Si-doped GaAlAs₂ (P-4m2, 6.25% of Al sites substituted, 6.8×10²⁰ cm⁻³) (ordered alloy, periodically repeated neutral dopants, lattice constants fixed at the undoped r2SCAN values, no SOC) was studied in LAK on r2SCAN geometries (remark: not checked against measurements), where its number of conduction electrons per impurity atom equals 1.

GaSb (F-43m) with Se on 6.25% of the Sb sites (1.1×10²¹ cm⁻³) (periodic array of neutral dopants, at the undoped r2SCAN+rVV10 lattice, no spin-orbit coupling) was studied in HSE06 on r2SCAN geometries (remark: not checked against measurements), where its number of conduction electrons per impurity atom equals 1 and its calculated undoped host band gap equals 0.838 eV.

Within r²SCAN, α-Ga₂O₃:Cl (R-3c) with Cl_O on 4.17% of O sites, 2.6×10²¹ cm⁻³ (periodically repeated neutral dopants, lattice constants fixed at the undoped r2SCAN values, no SOC) (remark: not checked against measurements) is found to have a number of conduction electrons per impurity atom of 1.

R3m-structured InGaZnO₄ with 7.7×10²⁰ W atoms per cubic centimeter in place of 6.25% of its Zn atoms (Ga and Zn on distinct layers, neutral supercell dopants, host r2SCAN lattice constants, 3m site symmetry, SOC neglected) was studied in TASK on r2SCAN geometries (remark: not checked against measurements; one dopant per cell can't show mixed charge states), where its number of conduction electrons per impurity atom equals 2.

BP (F-43m) with Sn on 6.25% of the B sites (2.7×10²¹ cm⁻³) (periodic array of neutral dopants, at the undoped r2SCAN lattice, no spin-orbit coupling) was studied in HSE06 on r2SCAN geometries (remark: not checked against measurements), where its number of conduction electrons per impurity atom equals 1 and its calculated undoped host band gap equals 1.962 eV.

Within r²SCAN, InP (space group F-43m) doped with 6.1×10²⁰ cm⁻³ Zr occupying 3.12% of the In sublattice (neutral dopants repeated periodically, r2SCAN-rVV10 lattice constants of the undoped host, site symmetry -42m, SOC neglected) (remark: not checked against measurements; another form is close in energy, and other methods may prefer it; one dopant per cell can't show mixed charge states; dopant states pin the Fermi level, so the carrier count is an estimate) is found to have a number of conduction electrons per impurity atom of 0.02.

Within r²SCAN, c-SrTiO₃:La (Pm-3m) with La_Sr on 12.5% of Sr sites, 2.1×10²¹ cm⁻³ (periodically repeated neutral dopants, lattice constants fixed at the undoped r2SCAN values, no SOC) (remark: not checked against measurements; forms that distort the whole host were lower) is found to have a number of conduction electrons per impurity atom of 1.

CdTe (F-43m) with I on 1.56% of the Te sites (2.3×10²⁰ cm⁻³) (periodic array of neutral dopants, at the undoped r2SCAN+rVV10 lattice, no spin-orbit coupling) was studied in TASK on r2SCAN geometries (remark: not checked against measurements), where its number of conduction electrons per impurity atom equals 1.

CdTe (F-43m) with I on 3.12% of the Te sites (4.5×10²⁰ cm⁻³) (periodic array of neutral dopants, at the undoped r2SCAN+rVV10 lattice, no spin-orbit coupling) was studied in HSE06 on r2SCAN geometries (remark: not checked against measurements), where its number of conduction electrons per impurity atom equals 1 and its calculated undoped host band gap equals 1.543 eV.

Within HSE06 on r2SCAN geometries, AlP (space group F-43m) doped with 3.8×10²⁰ cm⁻³ Si occupying 1.56% of the Al sublattice (periodically repeated neutral dopants, lattice constants fixed at the undoped r2SCAN values, no SOC) (remark: not checked against measurements) is found to have a number of conduction electrons per impurity atom of 1 and a calculated undoped host band gap of 2.286 eV.

F-43m AlSb with [Se_Sb] = 1.1×10²¹ cm⁻³ (6.25% of Sb sites) (without spin-orbit coupling, r2SCAN+rVV10 cell size and shape kept as before doping, periodically spaced neutral dopants) was studied in r²SCAN (remark: not checked against measurements; one dopant per cell can't show mixed charge states), where its number of conduction electrons per impurity atom equals 1.

Within TASK on r2SCAN geometries, GaP (space group F-43m) doped with 3.9×10²⁰ cm⁻³ S occupying 1.56% of the P sublattice (periodically repeated neutral dopants, lattice constants fixed at the undoped r2SCAN values, no SOC) (remark: not checked against measurements) is found to have a number of conduction electrons per impurity atom of 1.